1. c-boron nitride, Mn$_{\mathrm{B}}$, charge +2, spin 1, about Td symmetry, nucleus: B with 4 N at 1.55 to 1.56 Å, 5.13 Å from the atom with the most spin, mean of 12 alike: PBEsol on HSE06 geometries isotropic ¹¹B hyperfine coupling a 0.33 MHz, axial ¹¹B hyperfine coupling b (A∥ = a + 2b) 0.17 MHz, quadrupole coupling eQVzz/h of ¹¹B 0.18 MHz, net spin on the atom (in its Voronoi cell) 0.001 electrons